We ran r2SCAN+rVV10 on Mg<sub>9</sub>Sb<sub>2</sub>AsN<sub>3</sub> (P-3m1, #164) and found that its energy of formation is -0.82 eV per atom.
When Sc<sub>2</sub>Hf<sub>6</sub>N<sub>9</sub> (P-31m, #162) is calculated with r²SCAN, the energy of formation is -1.95 eV per atom.
We ran r2SCAN+rVV10 on KLaSe2 (R-3m) and found that its energy of formation is -2.10 eV per atom.
When Hf<sub>3</sub>Cu<sub>4</sub>Sn<sub>4</sub> (Cm, #8) is calculated with r²SCAN, the energy of formation is -0.22 eV per atom.